According to HSE06 on r2SCAN geometries, an In atom (neighbours O at 2.10, 2.12, 2.16, 2.18 and 2.26 Å; nearest metal Zn at 2.88 Å; 2.52 Å from the defect) at an O vacancy (charge +1; the missing O was bonded to 3 In; nearest metals In at 2.1 Å, In at 2.3 Å, In at 2.5 Å, Ga at 3.2 Å and Zn at 3.6 Å) in amorphous InGaZnO4 of low density (4.75 g/cm³) (remark: not checked against measurements; a learned potential made the glass; it may ionize in a larger cell; this method's Ga and In couplings were 30 to 70% too small in two measured radicals; the isotropic part lacks core polarization; this form is never the stable one in HSE06) has an isotropic ¹¹⁵In hyperfine coupling of 834 MHz, a principal ¹¹⁵In hyperfine value (smallest in size) of 824 MHz, a principal ¹¹⁵In hyperfine value (middle in size) of 826 MHz and a principal ¹¹⁵In hyperfine value (largest in size) of 852 MHz.
According to r²SCAN, an In atom (neighbours O at 2.08, 2.11, 2.16, 2.21, 2.23 and 2.51 Å; nearest metal Zn at 3.00 Å; 3.27 Å from the defect) at interstitial H (charge 0; as H on metal; nearest metals Zn at 1.8 Å, Zn at 1.8 Å, In at 2.9 Å, In at 3.0 Å and Zn at 3.2 Å) in amorphous In-Zn-O with In:Zn = 1:1 (remark: a learned potential made the glass; the structure isn't a minimum in HSE06; this method's Ga and In couplings were 30 to 70% too small in two measured radicals; the isotropic part lacks core polarization; this form is never the stable one in HSE06) has an isotropic ¹¹⁵In hyperfine coupling of -39.7 MHz, a principal ¹¹⁵In hyperfine value (smallest in size) of -39.0 MHz, a principal ¹¹⁵In hyperfine value (middle in size) of -39.6 MHz and a principal ¹¹⁵In hyperfine value (largest in size) of -40.5 MHz.
According to HSE06 on r2SCAN geometries, an In atom (neighbours O at 2.06, 2.09, 2.15, 2.15 and 2.20 Å; nearest metal Zn at 2.97 Å; 5.11 Å from the defect) at an O vacancy holding one H (charge 0; as H on metal; the missing O was bonded to 1 In, 2 Ga and 1 Zn; nearest metals Ga at 1.7 Å, Ga at 1.9 Å, Zn at 1.9 Å, In at 2.6 Å and Ga at 3.2 Å) in non-crystalline In–Ga–Zn oxide with [In]:[Ga]:[Zn] = 1:3:6 (remark: not checked against measurements; a learned potential made the glass; this method's Ga and In couplings were 30 to 70% too small in two measured radicals; the isotropic part lacks core polarization; this form is never the stable one in HSE06) has an isotropic ¹¹⁵In hyperfine coupling of 67.0 MHz, a principal ¹¹⁵In hyperfine value (smallest in size) of 63.9 MHz, a principal ¹¹⁵In hyperfine value (middle in size) of 64.4 MHz and a principal ¹¹⁵In hyperfine value (largest in size) of 72.7 MHz.
At the r²SCAN level, an In atom (neighbours O at 2.11, 2.12, 2.14, 2.15 and 2.28 Å; nearest metal Ga at 3.15 Å; 4.41 Å from the defect) at an O vacancy (charge +1; the missing O was bonded to 1 In and 2 Ga; nearest metals Ga at 1.9 Å, Ga at 2.0 Å, In at 2.5 Å, In at 2.9 Å and Ga at 3.2 Å) in amorphous In-Ga-O with In:Ga = 1:1 (remark: not checked against measurements; a learned potential made the glass; it may ionize in a larger cell; this method's Ga and In couplings were 30 to 70% too small in two measured radicals; the isotropic part lacks core polarization; this form is never the stable one in HSE06) shows an isotropic ¹¹⁵In hyperfine coupling of 149 MHz, a principal ¹¹⁵In hyperfine value (smallest in size) of 145 MHz, a principal ¹¹⁵In hyperfine value (middle in size) of 146 MHz and a principal ¹¹⁵In hyperfine value (largest in size) of 154 MHz.
At the HSE06 on r2SCAN geometries level, an In atom (neighbours O at 2.10, 2.12, 2.13, 2.16, 2.23 and 2.42 Å; nearest metal In at 3.08 Å; 6.12 Å from the defect) at an O vacancy (charge +1; the missing O was bonded to 1 In and 2 Ga; nearest metals Ga at 1.7 Å, In at 1.9 Å, Ga at 2.3 Å, In at 2.7 Å and Ga at 3.5 Å) in amorphous In-Ga-O with In:Ga = 1:2 (remark: not checked against measurements; a learned potential made the glass; this method's Ga and In couplings were 30 to 70% too small in two measured radicals; the isotropic part lacks core polarization; this form is never the stable one in HSE06) shows an isotropic ¹¹⁵In hyperfine coupling of 74.8 MHz, a principal ¹¹⁵In hyperfine value (smallest in size) of 73.4 MHz, a principal ¹¹⁵In hyperfine value (middle in size) of 73.4 MHz and a principal ¹¹⁵In hyperfine value (largest in size) of 77.7 MHz.
At the HSE06 on r2SCAN geometries level, an In atom (neighbours O at 2.11, 2.13, 2.19 and 2.19 Å; nearest metal Zn at 3.05 Å; 1.94 Å from the defect) with the most spin in its sphere at an O vacancy (charge +1; the missing O was bonded to 3 In; nearest metals In at 1.9 Å, In at 2.2 Å, In at 2.9 Å, Zn at 3.1 Å and Zn at 3.2 Å) in amorphous In-Zn oxide (In:Zn = 1:5) (remark: not checked against measurements; a learned potential made the glass; it may ionize in a larger cell; this method's Ga and In couplings were 30 to 70% too small in two measured radicals; the isotropic part lacks core polarization; this form is never the stable one in HSE06) shows an isotropic ¹¹⁵In hyperfine coupling of 2015 MHz, a principal ¹¹⁵In hyperfine value (smallest in size) of 1958 MHz, a principal ¹¹⁵In hyperfine value (middle in size) of 1965 MHz and a principal ¹¹⁵In hyperfine value (largest in size) of 2123 MHz.
According to HSE06 on r2SCAN geometries, an In atom (neighbours O at 2.07, 2.10, 2.19, 2.20 and 2.28 Å; nearest metal Ga at 2.96 Å; 4.21 Å from the defect) at an O vacancy (charge +1; the missing O was bonded to 2 Ga and 1 Zn; nearest metals Ga at 1.9 Å, Zn at 1.9 Å, Ga at 1.9 Å, Ga at 3.1 Å and Ga at 3.3 Å) in non-crystalline In–Ga–Zn oxide with [In]:[Ga]:[Zn] = 1:2:1 (remark: not checked against measurements; a learned potential made the glass; the structure isn't a minimum in HSE06; this method's Ga and In couplings were 30 to 70% too small in two measured radicals; the isotropic part lacks core polarization; this form is never the stable one in HSE06) has an isotropic ¹¹⁵In hyperfine coupling of 20.6 MHz, a principal ¹¹⁵In hyperfine value (smallest in size) of 20.2 MHz, a principal ¹¹⁵In hyperfine value (middle in size) of 20.4 MHz and a principal ¹¹⁵In hyperfine value (largest in size) of 21.2 MHz.
According to r²SCAN, an In atom (neighbours O at 2.04, 2.10, 2.11 and 2.18 Å; nearest metal Zn at 2.92 Å; 2.57 Å from the defect) at an O vacancy (charge +1; the missing O was bonded to 3 In and 1 Zn; nearest metals In at 2.1 Å, Zn at 2.2 Å, In at 2.2 Å, In at 2.6 Å and Ga at 3.3 Å) in non-crystalline In–Ga–Zn oxide with [In]:[Ga]:[Zn] = 2:1:1 (remark: not checked against measurements; a learned potential made the glass; it may ionize in a larger cell; this method's Ga and In couplings were 30 to 70% too small in two measured radicals; the isotropic part lacks core polarization; this form is never the stable one in HSE06) has an isotropic ¹¹⁵In hyperfine coupling of 263 MHz, a principal ¹¹⁵In hyperfine value (smallest in size) of 261 MHz, a principal ¹¹⁵In hyperfine value (middle in size) of 261 MHz and a principal ¹¹⁵In hyperfine value (largest in size) of 267 MHz.
At the r²SCAN level, an In atom (neighbours O at 2.13, 2.14, 2.16, 2.24, 2.28 and 2.29 Å; nearest metal Zn at 3.02 Å; 4.77 Å from the defect) at interstitial H (charge 0; as H on metal; nearest metals Zn at 1.7 Å, Zn at 1.8 Å, Zn at 2.5 Å, Zn at 3.1 Å and In at 3.3 Å) in amorphous In-Zn oxide (In:Zn = 1:2) (remark: a learned potential made the glass; the structure isn't a minimum in HSE06; this method's Ga and In couplings were 30 to 70% too small in two measured radicals; the isotropic part lacks core polarization; this form is never the stable one in HSE06) shows an isotropic ¹¹⁵In hyperfine coupling of -54.2 MHz, a principal ¹¹⁵In hyperfine value (smallest in size) of -52.9 MHz, a principal ¹¹⁵In hyperfine value (middle in size) of -54.5 MHz and a principal ¹¹⁵In hyperfine value (largest in size) of -55.2 MHz.
At the r²SCAN level, an In atom (neighbours O at 2.05, 2.11, 2.14, 2.15 and 2.38 Å; nearest metal In at 3.25 Å; 5.52 Å from the defect) at an O vacancy (charge +1; the missing O was bonded to 4 In; nearest metals In at 2.2 Å, In at 2.2 Å, In at 2.3 Å, In at 2.3 Å and Ga at 3.8 Å) in non-crystalline In–Ga–Zn oxide with [In]:[Ga]:[Zn] = 3:1:1 (remark: not checked against measurements; a learned potential made the glass; it may ionize in a larger cell; this method's Ga and In couplings were 30 to 70% too small in two measured radicals; the isotropic part lacks core polarization; this form is never the stable one in HSE06) shows an isotropic ¹¹⁵In hyperfine coupling of 83.0 MHz, a principal ¹¹⁵In hyperfine value (smallest in size) of 81.0 MHz, a principal ¹¹⁵In hyperfine value (middle in size) of 81.1 MHz and a principal ¹¹⁵In hyperfine value (largest in size) of 86.9 MHz.
According to r²SCAN, an In atom (neighbours O at 2.00, 2.05, 2.08 and 2.10 Å; nearest metal Ga at 3.39 Å; 3.41 Å from the defect) at interstitial H (charge 0; as H on metal; nearest metals Zn at 1.7 Å, Ga at 3.0 Å, Zn at 3.4 Å, In at 3.4 Å and In at 3.5 Å) in non-crystalline In–Ga–Zn oxide with [In]:[Ga]:[Zn] = 2:1:2 (remark: a learned potential made the glass; the structure isn't a minimum in HSE06; this method's Ga and In couplings were 30 to 70% too small in two measured radicals; the isotropic part lacks core polarization; this form is never the stable one in HSE06) has an isotropic ¹¹⁵In hyperfine coupling of -25.3 MHz, a principal ¹¹⁵In hyperfine value (smallest in size) of -24.4 MHz, a principal ¹¹⁵In hyperfine value (middle in size) of -25.3 MHz and a principal ¹¹⁵In hyperfine value (largest in size) of -26.2 MHz.
At the LAK on r2SCAN geometries level, an In atom (neighbours O at 2.11, 2.12, 2.13, 2.19, 2.24 and 2.31 Å; nearest metal Ga at 3.01 Å; 2.66 Å from the defect) at interstitial H (charge 0; as H on metal; nearest metals Zn at 1.7 Å, In at 2.6 Å, In at 2.7 Å, Zn at 3.0 Å and Ga at 3.0 Å) in non-crystalline In–Ga–Zn oxide with [In]:[Ga]:[Zn] = 3:1:2 (remark: a learned potential made the glass; the structure isn't a minimum in HSE06; the isotropic part lacks core polarization; this form is never the stable one in HSE06) shows an isotropic ¹¹⁵In hyperfine coupling of -47.7 MHz, a principal ¹¹⁵In hyperfine value (smallest in size) of -45.1 MHz, a principal ¹¹⁵In hyperfine value (middle in size) of -46.8 MHz and a principal ¹¹⁵In hyperfine value (largest in size) of -51.3 MHz.
At the LAK on r2SCAN geometries level, an In atom (neighbours O at 2.08, 2.13, 2.15, 2.17 and 2.32 Å; nearest metal Ga at 3.02 Å; 3.09 Å from the defect) at an O vacancy (charge +1; the missing O was bonded to 2 In and 2 Zn; nearest metals In at 1.7 Å, Zn at 2.0 Å, Zn at 2.3 Å, Ga at 3.0 Å and In at 3.1 Å) in amorphous In-Ga-Zn oxide (In:Ga:Zn = 1:1:4) (remark: not checked against measurements; a learned potential made the glass; the isotropic part lacks core polarization; this form is never the stable one in HSE06) shows an isotropic ¹¹⁵In hyperfine coupling of 34.6 MHz, a principal ¹¹⁵In hyperfine value (smallest in size) of 33.3 MHz, a principal ¹¹⁵In hyperfine value (middle in size) of 35.2 MHz and a principal ¹¹⁵In hyperfine value (largest in size) of 35.2 MHz.
According to LAK on r2SCAN geometries, an In atom (neighbours O at 2.02, 2.15, 2.15, 2.23 and 2.37 Å; nearest metal Zn at 2.96 Å; 2.27 Å from the defect) at an O vacancy holding one H (charge 0; as H on metal; the missing O was bonded to 1 In, 1 Ga and 2 Zn; nearest metals In at 1.7 Å, In at 2.2 Å, In at 2.3 Å, Zn at 2.9 Å and Ga at 3.4 Å) in non-crystalline In–Ga–Zn oxide with [In]:[Ga]:[Zn] = 4:2:3 (remark: not checked against measurements; a learned potential made the glass; the isotropic part lacks core polarization; this form is never the stable one in HSE06) has an isotropic ¹¹⁵In hyperfine coupling of 469 MHz, a principal ¹¹⁵In hyperfine value (smallest in size) of 430 MHz, a principal ¹¹⁵In hyperfine value (middle in size) of 431 MHz and a principal ¹¹⁵In hyperfine value (largest in size) of 545 MHz.
According to HSE06 on r2SCAN geometries, an In atom (neighbours O at 2.12, 2.19, 2.21, 2.26 and 2.26 Å; nearest metal In at 3.11 Å; 2.02 Å from the defect) with the most spin in its sphere at an O vacancy (charge +1; the missing O was bonded to 4 In; nearest metals In at 2.0 Å, In at 2.0 Å, In at 2.3 Å, In at 3.6 Å and In at 3.7 Å) in amorphous In-Ga-Zn oxide (In:Ga:Zn = 5:1:3) (remark: not checked against measurements; a learned potential made the glass; it may ionize in a larger cell; this method's Ga and In couplings were 30 to 70% too small in two measured radicals; the isotropic part lacks core polarization; this form is never the stable one in HSE06) has an isotropic ¹¹⁵In hyperfine coupling of 1583 MHz, a principal ¹¹⁵In hyperfine value (smallest in size) of 1535 MHz, a principal ¹¹⁵In hyperfine value (middle in size) of 1537 MHz and a principal ¹¹⁵In hyperfine value (largest in size) of 1678 MHz.
According to LAK on r2SCAN geometries, an In atom (neighbours O at 2.05, 2.09, 2.13, 2.31 and 2.45 Å; nearest metal Zn at 2.96 Å; 5.03 Å from the defect) at an O vacancy (charge +1; the missing O was bonded to 2 In and 2 Zn; nearest metals In at 1.8 Å, Zn at 2.3 Å, In at 2.6 Å, Zn at 3.2 Å and Zn at 3.3 Å) in amorphous In-Zn-O with In:Zn = 1:3 (remark: not checked against measurements; a learned potential made the glass; it may ionize in a larger cell; the isotropic part lacks core polarization; this form is never the stable one in HSE06) has an isotropic ¹¹⁵In hyperfine coupling of 57.9 MHz, a principal ¹¹⁵In hyperfine value (smallest in size) of 56.2 MHz, a principal ¹¹⁵In hyperfine value (middle in size) of 56.6 MHz and a principal ¹¹⁵In hyperfine value (largest in size) of 61.0 MHz.
At the LAK on r2SCAN geometries level, an In atom (neighbours O at 2.06, 2.07, 2.10, 2.15 and 2.16 Å; nearest metal Zn at 3.00 Å; 4.77 Å from the defect) at an O vacancy (charge +1; the missing O was bonded to 1 In and 2 Ga; nearest metals Ga at 1.8 Å, In at 2.3 Å, Ga at 3.0 Å, Zn at 3.1 Å and Ga at 3.4 Å) in non-crystalline In–Ga–Zn oxide with [In]:[Ga]:[Zn] = 1:1:2 (remark: not checked against measurements; a learned potential made the glass; it may ionize in a larger cell; the isotropic part lacks core polarization; this form is never the stable one in HSE06) shows an isotropic ¹¹⁵In hyperfine coupling of 316 MHz, a principal ¹¹⁵In hyperfine value (smallest in size) of 309 MHz, a principal ¹¹⁵In hyperfine value (middle in size) of 310 MHz and a principal ¹¹⁵In hyperfine value (largest in size) of 330 MHz.
According to HSE06 on r2SCAN geometries, an In atom (neighbours O at 2.13, 2.13, 2.14, 2.20, 2.23 and 2.27 Å; nearest metal Ga at 2.99 Å; 2.83 Å from the defect) at interstitial H (charge 0; as H on metal; nearest metals Ga at 2.2 Å, In at 2.8 Å, Ga at 2.8 Å, Ga at 3.0 Å and Ga at 3.1 Å) in amorphous In-Ga-O with In:Ga = 1:5 (remark: a learned potential made the glass; the structure isn't a minimum in HSE06; this method's Ga and In couplings were 30 to 70% too small in two measured radicals; the isotropic part lacks core polarization; this form is never the stable one in HSE06) has an isotropic ¹¹⁵In hyperfine coupling of -52.1 MHz, a principal ¹¹⁵In hyperfine value (smallest in size) of -51.1 MHz, a principal ¹¹⁵In hyperfine value (middle in size) of -51.3 MHz and a principal ¹¹⁵In hyperfine value (largest in size) of -53.8 MHz.
At the r²SCAN level, an In atom (neighbours O at 2.11, 2.11, 2.13, 2.21, 2.24 and 2.39 Å; nearest metal Ga at 2.87 Å; 4.83 Å from the defect) at an O vacancy (charge +1; the missing O was bonded to 2 In and 2 Ga; nearest metals In at 2.0 Å, In at 2.4 Å, Ga at 2.4 Å, Ga at 2.7 Å and Zn at 3.1 Å) in amorphous In-Ga-Zn oxide (In:Ga:Zn = 2:3:1) (remark: not checked against measurements; a learned potential made the glass; it may ionize in a larger cell; this method's Ga and In couplings were 30 to 70% too small in two measured radicals; the isotropic part lacks core polarization; this form is never the stable one in HSE06) shows an isotropic ¹¹⁵In hyperfine coupling of 113 MHz, a principal ¹¹⁵In hyperfine value (smallest in size) of 112 MHz, a principal ¹¹⁵In hyperfine value (middle in size) of 112 MHz and a principal ¹¹⁵In hyperfine value (largest in size) of 114 MHz.
At the HSE06 on r2SCAN geometries level, an In atom (neighbours O at 2.13, 2.17, 2.18 and 2.18 Å; nearest metal Zn at 3.11 Å; 2.03 Å from the defect) with the most spin in its sphere at an O vacancy holding one H (charge 0; as H on metal; the missing O was bonded to 2 In and 1 Zn; nearest metals In at 2.0 Å, In at 2.0 Å, Zn at 3.0 Å, Zn at 3.3 Å and In at 3.7 Å) in amorphous In-Zn-O with In:Zn = 2:1 (remark: not checked against measurements; a learned potential made the glass; it may ionize in a larger cell; this method's Ga and In couplings were 30 to 70% too small in two measured radicals; the isotropic part lacks core polarization; this form is never the stable one in HSE06) shows an isotropic ¹¹⁵In hyperfine coupling of 4685 MHz, a principal ¹¹⁵In hyperfine value (smallest in size) of 4590 MHz, a principal ¹¹⁵In hyperfine value (middle in size) of 4596 MHz and a principal ¹¹⁵In hyperfine value (largest in size) of 4868 MHz.
At the HSE06 on r2SCAN geometries level, an In atom (neighbours O at 2.07, 2.16, 2.26, 2.29 and 2.60 Å; nearest metal Zn at 2.97 Å; 1.76 Å from the defect) with the most spin in its sphere at an O vacancy (charge +1; the missing O was bonded to 2 In and 2 Zn; nearest metals In at 1.8 Å, Zn at 1.8 Å, Zn at 2.4 Å, In at 2.4 Å and Zn at 3.7 Å) in non-crystalline In–Ga–Zn oxide with [In]:[Ga]:[Zn] = 2:1:3 (remark: not checked against measurements; a learned potential made the glass; it may ionize in a larger cell; this method's Ga and In couplings were 30 to 70% too small in two measured radicals; the isotropic part lacks core polarization; this form is never the stable one in HSE06) shows an isotropic ¹¹⁵In hyperfine coupling of 3551 MHz, a principal ¹¹⁵In hyperfine value (smallest in size) of 3462 MHz, a principal ¹¹⁵In hyperfine value (middle in size) of 3467 MHz and a principal ¹¹⁵In hyperfine value (largest in size) of 3723 MHz.
At the LAK on r2SCAN geometries level, an In atom (neighbours O at 2.10, 2.15, 2.16, 2.19, 2.36 and 2.36 Å; nearest metal In at 3.12 Å; 4.72 Å from the defect) at an O vacancy holding one H (charge 0; as H on metal; the missing O was bonded to 4 In; nearest metals In at 1.9 Å, In at 2.0 Å, In at 2.4 Å, In at 3.8 Å and In at 3.8 Å) in amorphous In-Ga-O with In:Ga = 3:1 (remark: not checked against measurements; a learned potential made the glass; it may ionize in a larger cell; the isotropic part lacks core polarization; this form is never the stable one in HSE06) shows an isotropic ¹¹⁵In hyperfine coupling of 129 MHz, a principal ¹¹⁵In hyperfine value (smallest in size) of 127 MHz, a principal ¹¹⁵In hyperfine value (middle in size) of 127 MHz and a principal ¹¹⁵In hyperfine value (largest in size) of 134 MHz.
According to LAK on r2SCAN geometries, an In atom (neighbours O at 2.05, 2.07 and 2.12 Å; nearest metal Zn at 2.73 Å; 1.63 Å from the defect) with the most spin in its sphere at an O vacancy (charge +1; the missing O was bonded to 1 In and 3 Zn; nearest metals In at 1.6 Å, Zn at 2.0 Å, Zn at 2.2 Å, Zn at 2.6 Å and Zn at 3.0 Å) in non-crystalline In–Ga–Zn oxide with [In]:[Ga]:[Zn] = 5:1:6 (remark: not checked against measurements; a learned potential made the glass; the isotropic part lacks core polarization; this form is never the stable one in HSE06) has an isotropic ¹¹⁵In hyperfine coupling of 2815 MHz, a principal ¹¹⁵In hyperfine value (smallest in size) of 2713 MHz, a principal ¹¹⁵In hyperfine value (middle in size) of 2719 MHz and a principal ¹¹⁵In hyperfine value (largest in size) of 3012 MHz.